DFT results

* wurtzite GaN (P63mc), P on N's site next to interstitial N, charge 0, Cs symmetry, local vibrational mode: the highest of 4, shared by the defect's N and P: DFT-r2SCAN harmonic wavenumber 1021 cm-1, harmonic wavenumber (¹⁵N in place of ¹⁴N at the defect's N) 998 cm-1
* amorphous HfO2 with 6.7 OH per nm², band of the O-H stretch of weakly hydrogen-bonded OH bonded to two Hf (the higher in wavenumber of 2 such; one mode per cell) at the reacting site before the step O-HfCl3* + H2O → O-HfCl2(OH)* + HCl (earlier: HfCl4 binds at O-H and loses Cl as HCl), 1.2 nm² cell: rev-vdW-DF2 (remark: such values missed their lab check in r2SCAN+rVV10; one small patch, and a learned potential made the glass) harmonic wavenumber 3605 cm-1
* α-cristobalite SiO2(101) with 4.9 single silanols per nm², band of the bend of OH bonded to Hf and Ti (one mode per cell) at the reacting site after the step Hf-O-H* + TiCl4 → Hf-O-TiCl3* + HCl (earlier: HfCl4 binds at O-H and loses Cl as HCl, then H2O replaces the grafted group's Cl with OH, releasing HCl (three times)), 1.6 nm² cell: DFT-PBEsol (remark: such values missed their lab check in r2SCAN+rVV10; the product may have lower forms) harmonic wavenumber 738 cm-1
* β-Si3N4(0001) with 6.0 NH2/nm² and 6.0 NH/nm², gain peak (mostly the symmetric N-H stretch of hydrogen-bonded NH2 bonded to Si) in the infrared difference spectrum (after less before, reacting groups only, field normal to the surface, 20 cm-1 line width) of the step N-H* + Ru(EtCp)(dmpd) → N-Ru(EtCp)* + Hdmpd (dmpd = 2,4-dimethylpentadienyl), 1.5 nm² cell: r2SCAN+rVV10 (remark: such values missed their lab check in r2SCAN+rVV10; the product may have lower forms) harmonic wavenumber 3421 cm-1